When Ga-on-As defect near the interface of Al$_2$O$_3$ on an As-terminated GaAs(001) substrate (6.5 Å into the GaAs from interface 2, the lower As-terminated (001) face of GaAs against Al2O3, at a site bonded to 4 Ga) is calculated with DFT-r2SCAN (remark: one site in one model; the same calculation in HSE06 missed its lab check), the transition level above valence band of GaAs (-1/-2) is 0.58 eV. We ran DFT-r2SCAN on a missing arsenic atom near the interface of In$_{0.5}$Ga$_{0.5}$P coherently grown on GaAs(001) (GaAs side of interface 1, depth 2.1 Å, 4 Ga first neighbours) (remark: one site in one model; a metastable level in HSE06; the same calculation in HSE06 missed its lab check) and found that its transition level above valence band of GaAs (+1/0) is 0.50 eV and its transition level above valence band of GaAs (0/-1) is 0.49 eV.